Simulation summary

With PET-OMAD-S (machine-learned potential), we obtain for Ba2NiPdO6 (space group P-3m1) a maximum zone-centre phonon frequency ω_max of the modelled cell of 608.9 cm⁻¹.
Calculations on Li8SF6 (space group R-3) with HSE06 yield a lowest Γ-point phonon frequency excluding acoustic modes (imaginary reported as negative) of 138.2 cm⁻¹.
Calculations on KGeSb (space group P3m1) with MACE-MPA-0 (machine-learned potential) yield a G_Hill of 13.14 GPa, an isotropic Young's modulus in the Voigt–Reuss–Hill (VRH) scheme of 34.13 GPa, an elastic tensor component C11 of 55.51 GPa, an elastic tensor component C12 of 16.98 GPa, an elastic tensor component C13 of 19.38 GPa and an elastic tensor component C33 of 36.43 GPa.
With vdW-DF-C09, we obtain for Sn4SSe3 (space group R-3m) (-3.6% uniaxial strain along [1-100]) a lowest Γ-point phonon frequency excluding acoustic modes (imaginary reported as negative) of 39.11 cm⁻¹.